Computed values

Q: What does DFT-PBEsol give for tetragonal Ni3Pd3CoMn (P-4m2, tetragonal) (+3% biaxial strain in the (100) plane)?
A: The net moment is 1.06 μB/atom.

Q: What does r2SCAN0 give for Na2H4NiSe2O10 (P-1) (+1% biaxial strain in the (100) plane)?
A: The net moment is 0.11 μB/atom.

Q: What does WC give for tetragonal FePt2Co (I-4m2, tetragonal)?
A: The net moment is 1.35 μB/atom.

Task: estimate the DFT-PBEsol result for trigonal MnMgTe2 (P3m1, trigonal) (on the lattice of MgZnTe2).
Answer: net moment 1.25 μB/atom